Simulation summary

The (110) surface of ThMg2Si2 (space group P4/mmm) was studied in DFT-r2SCAN, where its surface energy σ equals 1.22 J m⁻². Within DFT-r2SCAN, the (111) surface of LaMg2Si2 (space group P4/mmm) is found to have a surface energy σ of 0.97 J m⁻². A (112)-oriented surface of ScIn₃ (space group I4/mmm) was studied in r2SCAN+rVV10, where its surface energy σ equals 0.96 J m⁻². The (101) surface of Sc2Au2Sn (space group P4/mbm) was studied in DFT-r2SCAN, where its surface energy σ equals 1.27 J m⁻². A (001)-oriented surface of CeMg₂Si₂ (space group P4/mmm) was studied in DFT-r2SCAN, where its surface energy σ equals 1.16 J m⁻². A (331)-oriented surface of LiSc₂Re (space group Fm-3m) was studied in DFT-r2SCAN, where its surface energy σ equals 1.51 J m⁻². Within r2SCAN+rVV10, a (001)-oriented surface of SrIr₂Ge₂ (space group I4/mmm) (alt. termination) is found to have a surface energy σ of 1.23 J m⁻². Within r2SCAN+rVV10, a (10-11)-oriented surface of Ba₂CuO₂Cl (space group R-3m) is found to have a surface energy σ of 0.70 J m⁻². Within DFT-r2SCAN, a (013)-oriented surface of Sc₂Au (space group Pnma) is found to have a surface energy σ of 1.55 J m⁻². Within r2SCAN+rVV10, a (111)-oriented surface of full-Heusler LiRhGa₂ is found to have a surface energy σ of 1.21 J m⁻². A (100)-oriented surface of Zn₁₆OS₁₅ (space group I-43m) was studied in DFT-r2SCAN, where its surface energy σ equals 1.01 J m⁻². A (100)-oriented surface of AlSi₃₁ (space group I-43m) (alt. termination) was studied in DFT-r2SCAN, where its surface energy σ equals 1.51 J m⁻².